Computed values

Compound  Symmetry  System  Functional  Remark  Result
NiRe2O8  P-3m1  -  DD-r2SCANH  -  calculated widest gap near the Fermi level 5.960 eV; calculated gap between filled and empty levels 5.960 eV; largest spin moment on one atom 1.794 μB
tetragonal Ga2HfTi2  P4/mbm  (100) face, 10.8 Å film  hybrid DFT (HSE06)  doubtful: it includes the strain energy of another functional's geometry  surface energy 2.2 J/m2